Computed values

* SbSe4Sn2 (No. 43): r2SCAN meta-GGA enthalpy of formation -0.31 eV per atom
* CrGeZr (No. 189): HSE06 hybrid DFT (remark: doubtful: it includes the strain energy of another functional's geometry) enthalpy of formation -0.49 eV per atom
* Ga3Pd2Sr (No. 191): r²SCAN+SOC (remark: doubtful: it includes the strain energy of another functional's geometry) enthalpy of formation -0.65 eV per atom
* Cd3Hg4STe6 (Cm): vdW-DF-cx (remark: doubtful: it includes the strain energy of another functional's geometry) enthalpy of formation -0.20 eV per atom
* MoS3Se3SnW (No. 8): PET-OMat-S (machine-learned potential) (remark: doubtful: it includes the strain energy of another functional's geometry) enthalpy of formation -0.38 eV per atom
* AsBa2P3Sb2 (No. 1): LAK (remark: doubtful: it includes the strain energy of another functional's geometry) enthalpy of formation -0.66 eV per atom
* Rh5W (No. 189): DFT (PBEsol) enthalpy of formation -0.20 eV per atom
* S2Se2SnV (No. 10): r²SCAN+D3(BJ) enthalpy of formation -0.66 eV per atom
* S4Sc6Te (No. 12): DFT (PBEsol) enthalpy of formation -1.66 eV per atom
* AlBiGeSr2 (No. 11): PET-OMAD-S (machine-learned potential) enthalpy of formation -0.57 eV per atom
* K2NbCl2Br4 (C2/m): DFT (PBEsol) enthalpy of formation -1.51 eV per atom
* Al6CoCu2Ir (No. 156): mBEEF enthalpy of formation -0.55 eV per atom